Calculated properties

wurtzite GaN in P63mc, vacancy of Ga, net spin 0 μB at charge +1 and 1 μB at charge 0, in a metastable form at charge 0 by HSE06 (remark: the spin is unsure; may be a broken-symmetry spin state) => transition level above valence band (+1/0) 0.78 eV, transition level below conduction band (+1/0) 2.43 eV
H3PO4-mediated Si–N bond cleavage in the Si(NH2)2F-NHSiH3 cluster model of SiN_x in water, 1 further explicit water, etchant at 1 mol/L, associative path by PBE0-D3(BJ)/SMD//B3LYP-D4 (remark: this method missed its lab check; probably overstates the barrier, as another protonated group would leave first; ωB97M-V's Si-N barriers are far below those from measured etch rates) => Gibbs energy barrier at 25 °C (largest rise from the reactants or any minimum reached first) 32.0 kJ/mol, log10 of the Eyring rate per bond in s⁻¹ (25 °C, 1 mol/L of etchant) 7.2
ionizing collision of an electron with a free WSF2 molecule producing WSF + F⁺ + 2e by ωB97M-V//ωB97X-D3(BJ) (remark: not checked against measurements) => thermochemical threshold energy at 0 K 23.55 eV
AlMe3 adsorbed on bare α-quartz SiO2(0001), closed by siloxane bridges, coverage 0.70 per nm², intact by r2SCAN+rVV10 (remark: not checked against measurements) => adsorption energy (against half a free Al2Me6 molecule) -0.01 eV
dissociation of adsorbed N2H4 into adsorbed NH2NH and H on NH-precovered Rh(211) (9.4 NH per nm²), supercell area of 1.07 nm² by harmonic transition-state theory on RPBE//rev-vdW-DF2 (remark: the surface itself rearranges) => log10 of the forward rate constant in s⁻¹ (200 °C) 0.9, log10 of the forward rate constant in s⁻¹ (300 °C) 2.8, log10 of the forward rate constant in s⁻¹ (400 °C) 4.2, log10 of the backward rate constant in s⁻¹ (300 °C, per site at unit coverages) 3.3, log10 of the reaction probability per collision from the gas (300 °C, if the layer doesn't block it) -13.8
amorphous Al2O3 with 7.2 OH per nm², reaction O-H* + SiMe2(nBu)(NMe2) → O-SiMe2(nBu)* + HNMe2 (SiMe2(nBu)(NMe2) = butyl(dimethylamino)dimethylsilane), 2.22 nm² cell by rev-vdW-DF2//r2SCAN+rVV10 (remark: r2SCAN+rVV10 missed its lab check on barriers; a lower path may exist; one patch of a glass that a learned potential made; the slab has a lower form) => activation barrier (from the adsorbed state) 0.94 eV, transition-state energy (relative to the separated reactants) -0.31 eV
SiF4 adsorption on Si(100)-2×1 with a single F on each atom of every dimer, non-dissociative adsorption, θ = 0.85 nm⁻² by rev-vdW-DF2//r2SCAN+rVV10 (remark: not checked against measurements) => adsorption energy (negative if bound) -0.28 eV
amorphous InGaZnO4 (cooled at 270 K/ps), O atom (bonded to 2 In and 1 Ga; 2.87 Å from the defect) at an O vacancy holding one H (charge +1; as H on metal; the missing O was bonded to 1 In, 1 Ga and 1 Zn; nearest metals Ga at 2.0 Å, In at 2.1 Å, Zn at 2.7 Å, In at 3.1 Å and Ga at 3.4 Å) by HSE06 on r2SCAN geometries (remark: such values missed their lab check; a learned potential made the glass) => quadrupole coupling C_Q of ¹⁷O 5.50 MHz
reaction Ti(CH3CH(CH3)O)2N* + H* → Ti(CH3CH(CH3)O)N* + CH3CH(CH3)OH* on N/Ti-terminated TiN(100) by harmonic transition-state theory on r2SCAN+rVV10//rev-vdW-DF2 (remark: the same calculation in rev-vdW-DF2 missed its lab check on barriers; the saddle is only one stage's, and another may be higher; DFT didn't follow the whole path) => log10 of the forward rate constant in s⁻¹ (200 °C, per site at unit coverages) -10.6, log10 of the forward rate constant in s⁻¹ (300 °C, per site at unit coverages) -6.5, log10 of the forward rate constant in s⁻¹ (400 °C, per site at unit coverages) -3.6
hydroxylated h-La2O3(0001) with 10.0 OH nm⁻², reaction aniline → NHPh* + H* (by N-H scission), surface cell area 1.20 nm² by HSE06-D3(BJ)//r2SCAN+rVV10 (remark: not checked against measurements; the product is barely a minimum; the slab has a lower form; the surface has many forms, and lower ones may exist) => reaction energy (from the separated reactants to the adsorbed products) -0.95 eV
breaking of the Si-N bond by OH⁻(aq) in SiN_x modeled as the cluster SiF3-NHSiH3, associative pathway, 3 additional explicit waters, etchant concentration 1 mol/L by r2SCAN-D4/SMD//B3LYP-D4 (remark: this method missed its lab check) => Gibbs energy of the fourth transition state relative to the separated reactants (Si-N breaks, 25 °C) -42.5 kJ/mol, Gibbs energy of the product complex relative to the separated reactants (25 °C) -93.3 kJ/mol
TiI3(ads) on TiSi2(021) (C49 structure, Si termination, a < c < b) by r2SCAN+rVV10//rev-vdW-DF2 (remark: the same calculation in rev-vdW-DF2 missed its lab check) => adsorption energy (negative if bound) -2.84 eV, formation energy (against Ti(s), HI(g) and H2(g)) -5.67 eV
one Cu atom on free-standing monolayer 1T-HfS2 with one S vacancy in the upper face, where it lands from above, in a periodic sheet of 47 atoms by r2SCAN+rVV10 (remark: the spin state depends on the k-mesh) => highest filled level relative to the vacuum (on the atom's side) -5.02 eV, lowest empty level relative to the vacuum (on the atom's side) -4.90 eV
clean (0001) facet of Ru, reaction [C6H5N]H* + HfCpCl3 → [C6H5N]Hf(C5H5)Cl2* + HCl (HfCpCl3 = trichloro(cyclopentadienyl)hafnium) at a full inhibitor layer of aniline (bound by aniline → C6H6N* + ½ H2; 1.9 per nm²), surface cell area 1.57 nm² by rev-vdW-DF2//r2SCAN+rVV10 (remark: not checked against measurements; a higher saddle may lie on the way; from a constrained structure, not a true saddle; the true top may be higher) => transition-state energy (relative to the separated reactants) -0.44 eV, activation barrier (from the adsorbed state) 1.72 eV
gas-phase dissociative electron attachment e⁻ + Zr(iPr)(OMe)3 → Zr(iPr)(OMe)2 + OCH3⁻ by ωB97M-V//ωB97X-D3(BJ) (remark: not checked against measurements) => thermochemical threshold energy at 0 K 3.58 eV
SiI2N(C(CH3)(NCH(CH3)2))(CH(CH3)2) adsorbate on the Co/Si-terminated CoSi(100) slab by rev-vdW-DF2 (remark: this method missed its lab check; some starts fell apart, so it may be short-lived) => formation energy (against CH4(g), NH3(g), SiH4(g), HI(g) and H2(g)) 2.10 eV